{"formula": "gas-phase dissociative electron attachment e⁻ + MoCl(NMe2) → Mo(NMe2)⁻ + Cl", "xc": "CCSD(T)//ωB97X-D3(BJ)", "remark": "not checked against measurements", "thermochemical threshold energy at 0 K [eV]": 3.94}
{"formula": "the gas-phase ion-pair formation e⁻ + PdS → Pd⁺ + S⁻ + e⁻", "xc": "PBE0-D3(BJ)//ωB97X-D3(BJ)", "remark": "not checked against measurements; includes a large, rough spin-orbit shift", "thermochemical threshold energy at 0 K [eV]": 8.97}